First-principles data

According to HSE06, a (0001)-oriented surface of rhombohedral intermetallic TaW2Mo2 in R-3m (13.7 Å slab) has a workfunction of 4.09 eV. At the rev-vdW-DF2 level, a (10-11)-oriented surface of rhombohedral intermetallic Pt3Ag2 in R-3m (9.6 Å slab) shows a workfunction of 5.30 eV. At the r²SCAN level, a (110)-oriented surface of tetragonal intermetallic V3PdCu in I4mm (8.5 Å slab) shows a workfunction of 4.69 eV. At the SCAN+rVV10 level, a (100)-oriented surface of orthorhombic In3SbTe2 in Immm (4.3 Å slab) (remark: doubtful) shows a workfunction of 4.66 eV. At the HSE06 level, the (001) surface of La3Ni2Si3 in Cmcm (7.6 Å film) shows a workfunction of 3.68 eV. According to r2SCAN+rVV10, a (110)-oriented surface of tetragonal intermetallic SrCa2Al in P4mm (5.4 Å slab) has a workfunction of 2.77 eV. At the HSE06 level, a (11-20)-oriented surface of trigonal Ta2Nb2CN3 in P-3m1 (4.6 Å slab) shows a workfunction of 4.05 eV. According to HISS, a (11-20)-oriented surface of trigonal intermetallic RuNi3Cu2 in P3m1 (3.8 Å slab) (remark: doubtful) has a workfunction of 4.29 eV. At the r²SCAN level, a (100)-oriented surface of orthorhombic intermetallic YScNi2Zn in Imm2 (10.3 Å slab) shows a workfunction of 3.63 eV. According to HSE06, a (110)-oriented surface of cubic AuSb (gold antimonide) in Fm-3m (4.0 Å slab) has a workfunction of 4.33 eV. At the optB88-vdW level, a (110)-oriented surface of cubic AuAgSb (gold silver antimonide) in F-43m (9.1 Å slab) shows a workfunction of 4.82 eV. According to HSE06, a (110)-oriented surface of tetragonal Zr2Pt2GaSb (zirconium platinum gallium antimonide) in I-42d (6.6 Å slab) has a workfunction of 3.94 eV. According to HISS+SOC, a (100)-oriented surface of tetragonal Y2Sb (yttrium antimonide) in I4/mmm (4.4 Å slab) has a workfunction of 3.37 eV. According to r²SCAN, a (110)-oriented surface of monoclinic IrNi3B2 (iridium nickel boride) in C2/m (10.1 Å slab) has a workfunction of 5.09 eV. At the PBEsol level, a (10-10) film of Ba5Ca (about 13 Å thick ({11-20} on the underlying hexagonal axes), with Sr for the outermost Ba) shows a workfunction of 2.55 eV. According to r²SCAN, a neutral S vacancy in a sheet of Nb2CSSe (35-atom cell) (remark: doubtful) has a workfunction of 5.19 eV.